Computed values

## alpha-Al2O3 (R-3c), V_Al–Hf_Al, charge -3, spin 1/2, about C1 symmetry, nucleus: Al with 6 O at 1.85 to 2.01 Å, 3.62 Å from the atom with the most spin
PBEsol on HSE06 geometries results
²⁷Al quadrupolar coupling constant: -5.52 MHz
local spin population from Voronoi analysis: 0.005 electrons